crystal, case, method, remark, result
a free-standing (100) film of 6 cation layers cut from monoclinic (P21/c) HfO2, "at +3% biaxial strain, bare", r2SCAN on r2SCAN+rVV10 geometries, not checked against measurements, "E_surf (mean of both faces, relative to the equally strained crystal) 1.84 J m⁻²; total energy referenced to the zero-strain bulk monoclinic phase (space group P21/c) 619.1 meV per cation; ΔE_bulk of the parent crystal at the same strain vs. the strain-free m-phase (P21/c) 66.0 meV per cation; magnitude of the vacuum-level step across the film 0.00 eV"
a free-standing (010) film of 6 cation layers cut from polar orthorhombic (Pca21) Hf0.5Zr0.5O2, "polar axis c, Hf and Zr in alternate planes, with 1 HCl taken up on each face per 27 Å² cell", r2SCAN+rVV10, not checked against measurements, "E_surf (mean of both faces, relative to the crystal and free HCl at 0 K) 0.86 J m⁻²; energy above the monoclinic bulk (space group P21/c), with HCl referenced to the free molecule at 0 K 275.3 meV per cation; bulk energy of the parent phase with respect to monoclinic P21/c bulk 38.7 meV per cation; ΔE_ads per HCl vs. the bare slab (exothermic if negative) -2.230 eV"
"substrate-free ZrO2 film 8 cation layers thick, cut parallel to the (201) plane of the antipolar Pbca crystal", "pristine surface, indexed using lattice parameters 10.1, 5.3 and 5.1 Å", LDA on r2SCAN+rVV10 geometries, not checked against measurements, E_surf (mean of both faces) 1.69 J m⁻²; ΔE_tot w.r.t. the bulk P21/c phase 521.5 meV per cation; bulk energy of the parent phase with respect to monoclinic P21/c bulk 26.4 meV per cation; magnitude of the vacuum-level step across the film 0.00 eV